formula	space group	case	method	remark	result
α-aluminium oxide	R3̄c, rhombohedral	aluminum-site hafnium paired with oxygen-site carbon, q = -1	DFT (r2SCAN)	such values missed their lab check	initial-state O 1s binding-energy shift from the perfect crystal (one atom 3.1 Å from the defect's centre, the higher in value of 2 sorts there) -0.42 eV; initial-state O 1s binding-energy shift from the perfect crystal (one atom 3.2 Å from the defect's centre, the lower in value of 2 sorts there) -0.68 eV; initial-state O 1s binding-energy shift from the perfect crystal (one atom 3.2 Å from the defect's centre, the higher in value of 2 sorts there) -0.46 eV; initial-state O 1s binding-energy shift from the perfect crystal (one atom 3.6 Å from the defect's centre) -0.40 eV; initial-state O 1s binding-energy shift from the perfect crystal (one atom 3.7 Å from the defect's centre) -0.72 eV
bare AlN(10-10)	-	C atom (in C4F3; bonded to 2 C, and to N of the surface) of reacted hexafluorobutadiene (split into 3 × F (on Al) and C4F3 (on Al and N)), coverage 1.08 per nm²	PBEsol ΔSCF on r2SCAN+rVV10 geometries	not checked against measurements; other products may be lower; less sure, as electrons probably drifted into a level that the hole pulls down	core-level C 1s binding-energy shift (relative to C bonded to 2 C and F in gaseous C4F6) -2.79 eV
GaSb (F-43m) with Y on 3.12% of the Ga sites (5.5×10²⁰ cm⁻³)	-	periodic array of neutral dopants, at the undoped r2SCAN+rVV10 lattice, site symmetry 3m, no spin-orbit coupling	LAK on r2SCAN geometries	not checked against measurements; another form is close in energy, and other methods may prefer it	shift on doping of the lowest level into which the conduction band edge splits 0.034 eV; spectral weight of the lowest level into which the conduction band edge splits 78 %; shift on doping of the second-lowest level into which the conduction band edge splits 0.531 eV; spectral weight of the second-lowest level into which the conduction band edge splits 9 %
amorphous mixed oxide of indium, gallium and zinc in the atomic proportions 3:1:1	-	In atom (bonded to 6 O; 3.86 Å from the defect) at an O vacancy holding one H (charge +1; as H on metal; the missing O was bonded to 1 In and 2 Ga; nearest metals Ga at 1.9 Å, Ga at 2.2 Å, In at 2.8 Å, In at 3.4 Å and In at 3.5 Å)	DFT (r2SCAN)	not checked against measurements; a learned potential made the glass; without the cell's charged background, about 0.2 eV higher per unit of positive charge; with the core hole its sign may differ	initial-state In 1s binding-energy shift (relative to its element's mean in the defect-free film) -0.08 eV; initial-state In 1s binding-energy shift (relative to the same atom without the defect) 0.12 eV
zinc-blende boron monophosphide	-	boron-site arsenic, defect charge +1, spin magnetic moment 1 μ_B	PBEsol (partly with r2SCAN force constants) + T-matrix	not checked against measurements; leaves out scattering by the defect's spin or reorientation; from a small supercell, whose images affect the defect strongly	lowest resonant phonon-scattering frequency (sharp or broad, from the scattering phase shifts) 3.8 THz
amorphous In-Ga-Zn oxide (In:Ga:Zn = 1:2:1)	-	O atom (bonded to 1 In, 1 Ga and 1 Zn at 1.89 to 2.05 Å), defect-free, quenched sample 7	HSE06 on r2SCAN geometries	such values missed their lab check; a learned potential made the glass	quadrupole coupling C_Q of ¹⁷O 5.21 MHz
elementary step *SiH₃OCH(CH₃)₂ → *SiH₂OCH(CH₃)₂ + *H on the Si/Ti-terminated (131) facet of TiSi₂ (C54 structure, a < b < c)	-	-	optB88-vdW//rev-vdW-DF2	not checked against measurements	reaction energy (each species adsorbed separately) -0.49 eV
CH₂CN adsorbed on the Al/Co-terminated (110) surface of CoAl precovered with Al at 14.3 nm⁻²	-	in-plane cell area 0.91 nm²	rev-vdW-DF2	-	net Bader charge on the adsorbate -0.87 e; work function change on adsorption -0.30 eV; highest harmonic wavenumber of the adsorbate 3058 cm-1
monoclinic zirconium oxide	P2₁/c, monoclinic	tensile loading ∥ [001], lateral and shear stresses relaxed, baddeleyite structure, a < b < c, monoclinic angle β = 99°	DFT (r2SCAN)	-	lowest phonon frequency (over a small supercell's wavevectors without the translations, negative if imaginary, at 7.5% tensile strain) 2.95 THz
amorphous indium-zinc oxide (1:3 In:Zn)	-	In atom (bonded to 5 O; 3.63 Å from the defect) at an O vacancy holding two H (charge +2; as one H on metal and a hydroxyl; the missing O was bonded to 3 In and 1 Zn; nearest metals Zn at 1.7 Å, In at 2.0 Å, In at 2.6 Å, In at 3.0 Å and In at 3.6 Å)	DFT (r2SCAN)	not checked against measurements; a learned potential made the glass; without the cell's charged background, about 0.2 eV higher per unit of positive charge; with the core hole its sign may differ	initial-state In 1s binding-energy shift (relative to its element's mean in the defect-free film) -0.06 eV; initial-state In 1s binding-energy shift (relative to the same atom without the defect) -0.06 eV
ordered Hf₀.₅Zr₀.₅O₂	Pc, monoclinic	hafnium-site germanium, spin-polarized, total moment 0 μB at charge state 0 and 1 μB at charge state -1	DFT (r2SCAN)	one charge is never the lowest (negative U); the host also self-traps holes; such energies were too low in their lab check	vertical emission energy if radiative (hole capture at charge -1) 1.70 eV
α-cristobalite SiO₂(101) slab with single (Q3) silanols at a coverage of 4.9 nm⁻²	-	surface O atom (bonded to Si, and to Sb of the adsorbate; 0.4 Å below the adsorbate-free surface's top heavy atom) beside the adsorbed product of the step O-Sb(OEt)2* + Sb(SiMe3)3 → O-Sb(OEt)(Sb(SiMe3)2)* + SiMe3(OEt) (earlier: Sb(OEt)3 binds at O-H and loses OEt as EtOH), surface coverage 0.61 nm⁻²	PBEsol ΔSCF on r2SCAN+rVV10 geometries	its lab check passed, but had no case like this; the product may have lower forms; less sure, as electrons probably drifted into a level that the hole pulls down	core-level O 1s binding energy (from the vacuum level of the adsorbate-free surface, calibrated to one measured line) 536.75 eV; core-level O 1s binding-energy shift (relative to the substrate's own line) -1.19 eV
bare Ge(100), with buckled dimers (p(2×2))	-	band of the C-H stretch of CH2 bonded to C and N (the higher in wavenumber of 2 such; one mode per cell) at the reacting site after the step Hf(NEtMe)4 → Hf(NEtMe)3* + NEtMe*, 1.3 nm² cell	r2SCAN+rVV10	not checked against measurements; the product may have lower forms	infrared intensity (per cell, field normal to the surface) 1.4 km/mol
4H-carborundum	-	silicon-site scandium, 4H polytype, charge 0, spin 1/2, on the quasi-cubic site of Si, about Cs symmetry, nucleus: Sc with 4 C at 2.10 to 2.16 Å, part of the defect, 2.16 Å from the atom with the most spin	r2SCAN on HSE06 geometries	-	net spin on the atom (in its Voronoi cell) 0.104 electrons
O vacancy near the interface of HfO2/SiO2 on Si(001) (model 2)	-	located 3.7 Å into the amorphous HfO₂ film from interface 3, the second SiO₂/HfO₂ interface, bonded to 3 Hf atoms	TASK	one site in one model; a metastable level in HSE06; the same calculation in HSE06 missed its lab check	transition level above valence band of Si (+1/0) 0.92 eV
(La, V)-codoped t-HfO₂ (P42/nmc) with dopants on 6.25% and 6.25% of cation sites, respectively	-	cell and ions relaxed to zero stress, single Hf₂₈La₂V₂O₆₄ SQS cell	r2SCAN+rVV10	the tetragonal cell is distorted, and is tetragonal only on average	mean Bader charge of La 2.16 e; mean Bader charge of Hf 2.73 e; mean Bader charge of V 2.32 e; mean Bader charge of O -1.34 e